First-principles data

initially bare Mo(110), after adsorbing 10.7 H per nm², reaction H(g) → H(surface), 0.84 nm² cell by RPBE//r2SCAN+rVV10 (remark: r2SCAN+rVV10 missed its lab check) → average reaction energy from zero to this coverage -2.87 eV
bare Ir(111) following hydrogen adsorption, 5.2 × 10¹⁴ cm⁻² H added, reaction 1/2 H2(g) → H(surface), 0.76 nm^2 surface supercell by rev-vdW-DF2//r2SCAN+rVV10 (remark: r2SCAN+rVV10 missed its lab check) → average reaction energy from zero to this coverage -0.48 eV, average ΔE of reaction over the coverage range from 3.9 per nm² to the present coverage -0.40 eV
rearranged form of bare β-Si3N4(0001), after replacing 2 N by 3 O at 5.3 places per nm², reaction 2 N(surface) + 3/2 O2(g) → 3 O(surface) + N2(g), 1.50 nm^2 surface supercell by RPBE//r2SCAN+rVV10 (remark: not checked against measurements; a rebuilt layer, which a real surface needn't reach; its edge-sharing tetrahedra may be unusually reactive; the slab may be too thin) → average reaction energy from zero to this coverage -9.98 eV
rearranged form of amorphous SiO2 with F, after adsorbing 0.7 HF per nm², reaction HF(g) → HF(surface, split or whole), 1.45 nm² cell by (RPA+rSE)@PBEsol//r2SCAN+rVV10 (remark: not checked against measurements; a rebuilt layer, which a real surface needn't reach; one patch of a glass that a learned potential made) → average reaction energy from zero to this coverage -1.00 eV
MgO(111) pre-fluorinated to 13.1 bridging F/nm², with 4.4 O/nm² subsequently replaced at 2 F per O, reaction O(surface) + F2(g) → 2 F(surface) + 1/2 O2(g), 0.92 nm^2 surface supercell by rev-vdW-DF2//r2SCAN+rVV10 (remark: not checked against measurements; a rebuilt layer, which a real surface needn't reach) → average reaction energy from zero to this coverage -4.54 eV
Si0.5Ge0.5(100), with OH on each dimer's Si and H on its Ge, on alternate sides of the row, after replacing 2.4 OH per nm² by Cl, reaction OH(surface) + 1/2 Cl2(g) → Cl(surface) + 1/2 O2(g) + 1/2 H2(g), 1.23 nm^2 surface supercell by HSE06//r2SCAN+rVV10 (remark: r2SCAN+rVV10 missed its lab check on metals; one random arrangement of the alloy) → average reaction energy from zero to this coverage 1.40 eV
alpha-Al2O3 (0001) bearing 15.3 bridging OH per nm², with 0.7 OH per nm² replaced by Br, reaction OH(surface) + HBr(g) → Br(surface) + H2O(g), 1.37 nm^2 surface supercell by rev-vdW-DF2//r2SCAN+rVV10 (remark: not checked against measurements) → average reaction energy from zero to this coverage 0.30 eV
initially clean anatase TiO2(101) after substitution of 7.8 O atoms per nm², each by 2 F, reaction O(surface) + F2(g) → 2 F(surface) + 1/2 O2(g), 1.16 nm^2 surface supercell by rev-vdW-DF2//r2SCAN+rVV10 (remark: not checked against measurements; a rebuilt layer, which a real surface needn't reach) → average reaction energy from zero to this coverage -4.11 eV
initially unpassivated, dimerized silicon (100) in the buckled p(2×2) structure, after taking up 3.4 HF per nm² by adsorption, reaction HF(g) → HF(surface, split or whole), 1.18 nm^2 surface supercell by HSE06//r2SCAN+rVV10 (remark: r2SCAN+rVV10 missed its lab check on metals) → average reaction energy from zero to this coverage -3.00 eV, average ΔE of reaction over the coverage range from 1.7 per nm² to the present coverage -3.03 eV
initially clean bixbyite In2O3(111) with 13.5 adsorbed H atoms per nm², reaction 1/2 H2(g) → H(surface), 1.78 nm^2 surface supercell by rev-vdW-DF2//r2SCAN+rVV10 (remark: not checked against measurements; a rebuilt layer, which a real surface needn't reach; electrons probably enter the slab's conduction band, so it's sensitive to the cell and method) → average reaction energy from zero to this coverage -0.13 eV, average ΔE of reaction over the coverage range from 10.1 per nm² to the present coverage 0.39 eV
GaN(0001) with a mixed termination of 75% Ga–NH2 and 25% Ga–NH3, after F replaces 2.9 × 10¹⁴ NH2 per cm², reaction NH2(surface) + 1/2 F2(g) → F(surface) + 1/2 N2(g) + H2(g), 1.05 nm^2 surface supercell by RPBE//r2SCAN+rVV10 (remark: not checked against measurements; the polar slab has an unscreened field) → average reaction energy from zero to this coverage -3.27 eV
bare Al(100) following chlorine adsorption, 0.8 × 10¹⁴ cm⁻² Cl added, reaction 1/2 Cl2(g) → Cl(surface), 1.27 nm^2 surface supercell by RPBE//r2SCAN+rVV10 (remark: r2SCAN+rVV10 missed its lab check) → average reaction energy from zero to this coverage -1.75 eV
rearranged form of amorphous HfO2 with F, after adsorbing 5.0 HF per nm², reaction HF(g) → HF(surface, split or whole), 1.20 nm² cell by rev-vdW-DF2//r2SCAN+rVV10 (remark: not checked against measurements; a rebuilt layer, which a real surface needn't reach; one patch of a glass that a learned potential made) → average reaction energy from zero to this coverage -1.14 eV, average ΔE of reaction over the coverage range from 3.3 per nm² to the present coverage -0.96 eV
initially bare (10-10)-oriented AlN after a surface uptake of 4.3 × 10¹⁴ HBr/cm², reaction HBr(g) → HBr(surface, split or whole), 0.93 nm^2 surface supercell by rev-vdW-DF2//r2SCAN+rVV10 (remark: not checked against measurements) → average reaction energy from zero to this coverage -3.33 eV, average ΔE of reaction over the coverage range from 3.2 per nm² to the present coverage -3.34 eV
hydroxylated wurtzite ZnO(0001) with 5.6 bridging OH per nm², in which 3.7 OH per nm² have been swapped for F, reaction OH(surface) + HF(g) → F(surface) + H2O(g), 1.08 nm^2 surface supercell by HSE06//r2SCAN+rVV10 (remark: not checked against measurements; the polar slab has an unscreened field) → average reaction energy from zero to this coverage -0.46 eV, average ΔE of reaction over the coverage range from 1.9 per nm² to the present coverage -0.39 eV
bare Ru(0001) following chlorine adsorption, 5.3 × 10¹⁴ cm⁻² Cl added, reaction 1/2 Cl2(g) → Cl(surface), 0.76 nm^2 surface supercell by rev-vdW-DF2//r2SCAN+rVV10 (remark: r2SCAN+rVV10 missed its lab check) → average reaction energy from zero to this coverage -2.58 eV, average ΔE of reaction over the coverage range from 4.0 per nm² to the present coverage -2.66 eV
monolayer MoS2 with 2.9 × 10¹⁴ cm⁻² of its sulfur atoms replaced by fluorine, reaction S(surface) + HF(g) + 1/2 H2(g) → F(surface) + H2S(g), 1.40 nm^2 surface supercell by rev-vdW-DF2//r2SCAN+rVV10 (remark: not checked against measurements) → average reaction energy from zero to this coverage 2.13 eV, average ΔE of reaction over the coverage range from 1.4 per nm² to the present coverage 2.04 eV
N-covered NiAl(110) at a coverage of 8.7 N atoms/nm², starting from the clean surface, reaction 1/2 N2(g) → N(surface), 0.92 nm^2 surface supercell by RPBE//r2SCAN+rVV10 (remark: r2SCAN+rVV10 missed its lab check; a rebuilt layer, which a real surface needn't reach; r2SCAN+rVV10's magnetism here may be an artefact; this coverage is unstable against its neighbours, or a lower structure was missed) → average reaction energy from zero to this coverage 0.16 eV, average ΔE of reaction over the coverage range from 4.3 per nm² to the present coverage 0.06 eV
bare Cu(111) following nitrogen adsorption, 9.1 × 10¹⁴ cm⁻² N added, reaction 1/2 N2(g) → N(surface), 0.66 nm^2 surface supercell by rev-vdW-DF2//r2SCAN+rVV10 (remark: r2SCAN+rVV10 missed its lab check; a rebuilt layer, which a real surface needn't reach) → average reaction energy from zero to this coverage 0.94 eV, average ΔE of reaction over the coverage range from 6.1 per nm² to the present coverage 0.42 eV
reorganized amorphous Ta2O5 surface with OH termination after HF adsorption to a coverage of 4.7 nm⁻², reaction HF(g) → HF(surface, split or whole), 1.27 nm^2 surface supercell by HSE06//r2SCAN+rVV10 (remark: not checked against measurements; a rebuilt layer, which a real surface needn't reach; one patch of a glass that a learned potential made) → average reaction energy from zero to this coverage -1.05 eV, average ΔE of reaction over the coverage range from 3.1 per nm² to the present coverage -0.66 eV
H-covered RuAl(110) at a coverage of 1.0 H atoms/nm², starting from the clean surface, reaction H(g) → H(surface), 1.00 nm^2 surface supercell by RPBE//r2SCAN+rVV10 (remark: r2SCAN+rVV10 missed its lab check; r2SCAN+rVV10's magnetism here may be an artefact) → average reaction energy from zero to this coverage -2.80 eV
Br/Ge(100), coverage 7.8 Br nm⁻², adsorbed on the clean p(2×2) buckled-dimer reconstruction, reaction HBr(g) → Br(surface) + 1/2 H2(g), 1.28 nm^2 surface supercell by HSE06//r2SCAN+rVV10 (remark: r2SCAN+rVV10 missed its lab check on metals; a rebuilt layer, which a real surface needn't reach) → average reaction energy from zero to this coverage -0.90 eV
4H-SiC(0001), with one H on each top Si atom, after adsorbing 4.1 H per nm², reaction H(g) → H(surface), 0.98 nm^2 surface supercell by rev-vdW-DF2//r2SCAN+rVV10 (remark: r2SCAN+rVV10 missed its lab check on metals; a rebuilt layer, which a real surface needn't reach; on the hexagonally stacked one of this polytype's two terraces) → average reaction energy from zero to this coverage -1.98 eV
initially clean a-InGaZnO4 after O → 2 F exchange at 6.0 O sites per nm², reaction O(surface) + F2(g) → 2 F(surface) + 1/2 O2(g), 1.16 nm^2 surface supercell by r2SCAN+rVV10 (remark: not checked against measurements; one patch of a glass that a learned potential made) → average reaction energy from zero to this coverage -5.04 eV